First-principles data

[HISS+SOC] Zn₂BaSi₂ in I4/mmm, (100) facet, 6.7 Å film (remark: doubtful: it includes the strain energy of another functional's geometry): surface energy = 0.91 J/m²
[WC] VZr₂Ge₆ in C222: calculated band gap = 0.00 eV